rhombohedral Cs5AuAsP (space group R-3m), R-3m order with 100% unlike pairs | SevenNet-0 (machine-learned potential) | bulk modulus B: 16 GPa
Ge3Si4C3 (space group Cm) | DFT (PBEsol) | atomic volume: 14 A^3/atom
tetragonal BaPtCdGa2 (space group I-4m2), -2.25% uniaxial strain along [110], other dimensions held | r2SCAN meta-GGA | average nearest-neighbor distance ⟨dNN⟩: 2.803 Å | shortest Ba nearest-neighbour distance: 3.474 Å | first-shell Ba bond distance (max.): 3.550 Å
cubic FeIrMnGa (space group F-43m) | DFT (PBEsol) | atomic volume: 13 A^3/atom
orthorhombic V4Pd (space group Fmmm), at 12 GPa | DFT (PBEsol) | atomic volume: 13 A^3/atom
hexagonal MgTi2B6 (space group P6/mmm) | GAM | atomic volume: 8 A^3/atom
1T-SnSe2 (space group P-3m1), +0.75% biaxial strain in the (10-10) plane | MS-PBEl | calculated direct band gap: 1.415 eV [measured: unstrained SnSe2 (CdI2 type, P-3m1): smallest direct gap = 1.62 eV (single crystal, 300 K, forbidden direct transitions, optical absorption edge)]
tetragonal Pb2OSe (space group P4/nmm) | BEEF-vdW (remark: without LO-TO splitting) | highest Γ-point phonon frequency: 385 cm^-1
cubic Ti4Co3IrP4 (space group P-43m) | RS-DDH | photon energy at which the absorption coefficient reaches 10 μm⁻¹: 2.350 eV | reflectivity at 589 nm: 46.23 % | n(589 nm): 5.248 | Im(ñ) at 589 nm: 0.077 | n(193 nm): 1.992 | Im(ñ) at 193 nm: 2.035
LiSr2AgP2 (space group P-6m2) | DFT (PBEsol) | atomic volume: 22 A^3/atom
kiddcreekite (Cu6SnWS8) | HSE06 hybrid DFT | calculated direct band gap: 1.656 eV
orthorhombic NaLaZr2O6 (space group Pmn21) | HSE06 hybrid DFT | calculated direct band gap: 5.400 eV | total-energy difference E − E_R3: -15.20 meV per atom
monoclinic Cs2BaCd2Se4 (space group C2/m) | TASK | electron effective mass m*: 0.39 m0
monoclinic C8H6N2S6 (space group P21/c), at 1 GPa | rVV10 (remark: without LO-TO splitting) | highest Γ-point phonon frequency: 3087 cm^-1
rhombohedral Ga3Al5PAs7 (space group R3m) | r2SCAN meta-GGA | calculated band gap Eg: 1.6 eV
tetragonal HfZr4Zn5 (space group P4/mmm), -1.6% uniaxial strain along [100] | HSEsol+SOC | calculated band gap Eg: 0.0 eV